First-principles data

interface between SiO2 and Si(001) in model 3, Si dangling bond (backed by three Si, a centre of the Pb family) near the interface, 0.9 Å into the Si from interface 1, total charge 0, reaction: Si-H + HCl → Si-Cl + H2 by r2SCAN+rVV10 (remark: one path at one site in one model; not checked against measurements) → forward barrier 0.87 eV, reverse barrier 1.68 eV, reaction energy (final less initial state) -0.81 eV
Si-centred dangling bond with mixed Si₂Ge back-bonding near SiO2 on Si-strained Si0.5Ge0.5(001), 0.8 Å into the Si0.5Ge0.5 from interface 2, total charge 0, reaction: Si-H + H′2 → Si-H′ + HH′ by RPBE (remark: one path at one site in one model; the same calculation in HSE06 missed its lab check) → forward barrier 2.25 eV, reverse barrier 1.87 eV, reaction energy (final less initial state) 0.38 eV
Si₂Ge-back-bonded Ge dangling bond near the interface of SiO2 with strain-free Si0.75Ge0.25(001), 0.9 Å into the Si0.75Ge0.25 from interface 1, total charge 0, reaction: Ge• + H2O → Ge-OH + H by LC-ωPBE (remark: one path at one site in one model; the released atom ends up bonded, not free; an end point may not be fully relaxed; not checked against measurements) → forward barrier 0.96 eV, reverse barrier 0.87 eV, reaction energy (final less initial state) 0.09 eV
normal Al-O bond in the near-interface region of SiO2 on the polar faces of Al0.25Ga0.75N, 0.1 Å into the amorphous SiO2 from interface 1, the metal face, (0001), of Al0.25Ga0.75N against SiO2, total charge 0, reaction: Al-O + H2O → Al-OH + H-O by r²SCAN (remark: one path at one site in one model; may include a change elsewhere in the stack; not checked against measurements) → forward barrier 2.39 eV, reverse barrier 0.15 eV, reaction energy (final less initial state) 2.23 eV
As dangling bond with one As, one Ga and one In back-bond near the Al2O3/As-terminated In0.5Ga0.5As(001) interface, 1.4 Å into the In0.5Ga0.5As from interface 2, the lower As-terminated (001) face of In0.5Ga0.5As against Al2O3, total charge 0, reaction: among the atoms of As-H + HF, a step that breaks As-H, As-H and Al-F and forms As-F and H-H by RPBE (remark: one path at one site in one model; a more direct path may be much lower; more than one step, with one saddle converged; no saddle lies above both ends; not checked against measurements) → forward barrier 1.79 eV